Computed values

Formula & Space group & Functional & Result \\
\hline
Mg4TaPN6 & Cm & PET-OMAD-S (machine-learned potential) & G_VRH 64.66 GPa; E_VRH 167.7 GPa; Poisson's ratio (Voigt–Reuss–Hill average) 0.296; longitudinal wave speed cL in a polycrystal 7.044 km s⁻¹; shear sound speed (polycrystalline) 3.788 km s⁻¹; elastic Debye temperature θD 548.9 K \\
CuAgCdSiS2Te2 & C2 & PET-OMAD-S (machine-learned potential) & G_VRH 17.52 GPa; E_VRH 47.63 GPa; maximum phonon frequency at Γ (simulation cell) 436.5 1/cm; alloy formation enthalpy from the Fmm2 parent compounds Cu2CdSiS2Te2 and Ag2CdSiS2Te2 -0.612 meV atom⁻¹; Poisson's ratio (Voigt–Reuss–Hill average) 0.359; longitudinal wave speed cL in a polycrystal 3.839 km s⁻¹ \\